Computed values

Compound & Symmetry & System & Theory & Remark & Result \\
\hline
amorphous In-Ga-Zn oxide (In:Ga:Zn = 3:2:1) & - & O atom (neighbours Ga at 1.86 Å (which has 4 O), Ga at 1.94 Å (5 O), Zn at 2.05 Å (5 O), In at 2.36 Å (6 O); 2.26 Å from the defect) at an O vacancy (charge +2; the missing O was bonded to 1 In, 2 Ga and 1 Zn; nearest metals In at 2.3 Å, Ga at 2.3 Å, Ga at 2.4 Å, Zn at 2.9 Å and Ga at 3.0 Å) & r2SCAN with a full core hole & such values missed their lab check; a learned potential made the glass & shift of the onset of the O K-edge absorption (relative to the same atom without the defect) -0.32 eV; shift of the centroid of the O K-edge absorption (relative to the same atom without the defect) -0.01 eV \\
monoclinic HfO2 & P21/c & interstitial W, net spin 1 μB at charge -1 and 0 μB at charge -2 & DD-r2SCAN & such values missed their lab check & relaxation energy (charge -1, from the geometry of charge -2) 0.81 eV; Huang Rhys factor (charge -1, from the geometry of charge -2) 34; effective phonon energy (charge -1, along the -1/-2 configuration coordinate) 17 meV; relaxation energy (charge -2, from the geometry of charge -1) 1.01 eV; Huang Rhys factor (charge -2, from the geometry of charge -1) 44; effective phonon energy (charge -2, along the -1/-2 configuration coordinate) 18 meV \\
interstitial H near the interface of GeO2 on Ge(110) & - & 2.4 Å into the Ge from interface 2, bonded to 2 Ge at charge +1, bonded to 1 Ge at charge -1 & HSE & one site in one model; this method missed its lab check & isotropic Ge-73 hyperfine coupling of the atom with the most spin (charge state 0) -54.5 MHz \\
SiC (carborundum) & #186 & substitutional Ta on the Si site at the Si-core 90° Shockley partial in the basal plane, 4H polytype, Burgers vector 1/3⟨1-100⟩, line along ⟨11-20⟩, glide plane (0001), core structure: glide set, with the double-period reconstruction, one defect per 12.3 Å of line & r²SCAN & this method missed its lab check in Si & binding energy to the dislocation (positive if they attract, Fermi level 0.48 eV above the valence band) 0.98 eV; binding energy to the dislocation (positive if they attract, Fermi level 2.4 eV above the valence band) 1.55 eV \\
W & Im-3m & Sc on W's site & PBEsol on r2SCAN geometries & not checked against measurements & solution energy (against bulk Sc) 0.05 eV \\
lone Pb ad-atom on Ag(111) & - & - & transition-state theory on r2SCAN+rVV10 & this method missed its lab check on barriers; only a scale, as the barrier is under 3 kT & rate per path of hopping in the easiest direction (25 °C) 1.2e+11 s⁻¹; rate per path of hopping in the easiest direction (100 °C) 1.8e+11 s⁻¹; rate per path of hopping in the easiest direction (250 °C) 2.8e+11 s⁻¹; rate per path of hopping in the easiest direction (400 °C) 3.5e+11 s⁻¹ \\
a-In–Ga–Zn–O with cation ratio In:Ga:Zn = 1:2:1 & - & O atom (bonded to 1 In, 1 Ga and 2 Zn; 2.36 Å from the defect) at an O vacancy holding one H (charge -1; as H on metal; the missing O was bonded to 1 In, 1 Ga and 1 Zn; nearest metals Ga at 1.6 Å, Zn at 1.7 Å, In at 2.5 Å, Zn at 3.2 Å and Ga at 3.2 Å) & r²SCAN & not checked against measurements; a learned potential made the glass; metals trap two of the electrons, and in HSE06 such forms are almost never as stable as charge +1; without the cell's charged background, about 0.2 eV higher per unit of positive charge; with the core hole its sign may differ & initial-state O 1s binding-energy shift (relative to its element's mean in the defect-free film) 0.31 eV; initial-state O 1s binding-energy shift (relative to the same atom without the defect) 0.13 eV \\
hydroxylated ($\bar{1}$11) surface of monoclinic ZrO$_{2}$ with 4.5 bridging OH groups per nm² & - & surface Zr atom (bonded to 6 O, and to N of the adsorbate; 1.1 Å below the adsorbate-free surface's top heavy atom) beside intact adsorbed Zr(NMe2)4, adsorbate coverage of 0.75 per nm² & PBEsol ΔSCF on r2SCAN+rVV10 geometries & its lab check passed, but had no case like this; its calibration, in a metal, may not carry over; a bond of the surface opens; less sure for a transition metal in a compound & core-level Zr 3d5/2 binding energy (from the vacuum level of the adsorbate-free surface, calibrated to one measured line) 186.00 eV \\
an N vacancy near the interface of Si3N4 on the polar faces of Al0.25Ga0.75N & - & 5.9 Å into the Al0.25Ga0.75N from interface 2, the N face, (000-1), of Al0.25Ga0.75N against Si3N4, total charge +1, reaction: the N vacancy + H2 → 2 H on its cations & r²SCAN & one path at one site in one model; not checked against measurements & reverse barrier 2.23 eV \\
a-In-Ga-O (cation ratio In:Ga = 1:1) & - & O atom (bonded to 3 Ga; 2.84 Å from the defect) at an O vacancy (charge 0; the missing O was bonded to 1 In and 2 Ga; nearest metals In at 1.3 Å, Ga at 1.6 Å, In at 3.5 Å, Ga at 3.5 Å and Ga at 3.5 Å) & LAK on r2SCAN geometries & such values missed their lab check; a learned potential made the glass; includes a lasting rearrangement of the glass & quadrupole coupling C_Q of ¹⁷O 5.39 MHz \\
HfC (hafnium(IV) carbide) & #225 & point defect Re$_\text{Hf}$, chemical potentials bounded by the elemental phases or spontaneous vacancy formation, competing compounds not considered & PBEsol on r2SCAN geometries & not checked against measurements & solution energy (Hf-rich, Re from bulk Re) 2.23 eV; solution energy (C-rich, Re from bulk Re) 1.01 eV \\
Ga dangling-bond centre with two As and one O neighbours near the interface of Al$_{2}$O$_{3}$ and cation-terminated In$_{0.5}$Ga$_{0.5}$As(001) & - & 0.5 Å into the In0.5Ga0.5As from interface 2, the lower cation-terminated (001) face of In0.5Ga0.5As against Al2O3, total charge 0, reaction: among the atoms of Ga-H + H′2, a step that breaks In-H and H-H and forms Ga-H, In-O and H-H & HSE06 + transition-state theory with a kT/h prefactor & one path at one site in one model; a more direct path may be much lower; the reactants have a lower arrangement; not checked against measurements & log10 of the zero-point-corrected forward rate per second (at 125 °C) 9.8; log10 of the zero-point-corrected forward rate per second (at 400 °C) 11.3 \\
gaseous TiCl4(thf)⁻ & - & doublet, anion of: tetrachloro(tetrahydrofuran)titanium & ωB97X-D3(BJ) & - & shortest Ti-Cl distance (center to ligand) 2.313 Å; longest Ti-Cl distance (center to ligand) 2.336 Å; Ti-O distance 2.251 Å; smallest Cl-Ti-Cl angle 95 degrees; largest Cl-Ti-Cl angle 121 degrees; smallest Cl-Ti-O angle 81 degrees \\
amorphous-phase Ru$_{72}$Al$_{18}$O$_{10}$ & - & generated by the melt-quench method, ionic motion neglected & PBEsol + Kubo-Greenwood & the same calculation in r2SCAN missed its lab check on glasses; its elements have begun to separate, so it may depend on the cell's size; a learned potential made the glass & residual resistivity 134 μΩ cm \\
hydroxylated α-Al2O3(0001), with 15.3 bridging OH per nm² & - & reaction O-H* + SiH2(NMe2)2 → O-SiH2(NMe2)* + HNMe2 (first ligand exchange), 1.37 nm² cell & rev-vdW-DF2//r2SCAN+rVV10 & not checked against measurements & adsorption energy before reaction (negative if bound) -0.63 eV; reaction energy (from the separated reactants to the separated products) -0.52 eV; reaction energy (from the separated reactants to the separated products, at the best site found) -0.91 eV; reaction energy (from the separated reactants to the adsorbed products, before desorption) -1.17 eV; desorption energy of the gaseous product 0.65 eV \\
a-Ga-Zn-O (cation ratio Ga:Zn = 2:1) & - & Zn atom (bonded to 4 O; 3.94 Å from the defect) at an O vacancy (charge 0; the missing O was bonded to 2 Ga and 1 Zn; nearest metals Zn at 1.6 Å, Ga at 1.7 Å, Ga at 2.4 Å, Ga at 3.1 Å and Ga at 3.2 Å) & HSE06 on r2SCAN geometries & such values missed their lab check; a learned potential made the glass & quadrupole coupling C_Q of ⁶⁷Zn 49.5 MHz \\